First-principles data

According to HSE06, Ta2Nb2Ru5Co in P-1 has a density of states N(E) averaged over approximately E_F ± 0.4 eV of 0.315 states/eV per atom. At the HSE06 level, Mn5B2 in C2/c, #15 (on the lattice of Mn5C2) shows a density of states N(E) averaged over approximately E_F ± 0.4 eV of 0.615 states/eV per atom. At the GAM level, Ga10Cu3FeBa2 in Cm, #8 (at 7.5 GPa) shows a density of states N(E) averaged over approximately E_F ± 0.4 eV of 0.385 states/eV per atom. At the r2SCAN+D3(BJ) level, ReTa3S8 in P-6m2, #187 (+4.5% biaxial strain in the (0001) plane, other dimensions held) shows a density of states N(E) averaged over approximately E_F ± 0.4 eV of 0.597 states/eV per atom, a strain energy per atom of 63.23 meV atom⁻¹ and an average in-plane normal stress (+ tensile, − compressive) of 11.01 GPa.